Computed values

Ti3C2 (R-3m), (01-18) surface by DFT (r2SCAN) → work function 3.64 eV
hexagonal Al5Co2(11-20) (P63/mmc, #194), without spin polarization by DFT (r2SCAN) → work function 4.33 eV
triclinic Cu5Pd4Sb(122) (P-1, #2) by DFT (r2SCAN) → work function 4.79 eV
A15 AlNb3(111) (Pm-3n, #223) by DFT (r2SCAN) → work function 3.85 eV
hexagonal Hf5Si3N(10-10) (P63/mcm, #193) by DFT (r2SCAN) → work function 4.37 eV
EuGe2-type BaSi2(11-22) by DFT (r2SCAN) → work function 2.97 eV
orthorhombic Sn5CaSr2(101) (Cmcm, #63) by DFT (r2SCAN) → work function 3.60 eV
In5Te6 (C2/m), (010) surface by r2SCAN+rVV10 → work function 4.50 eV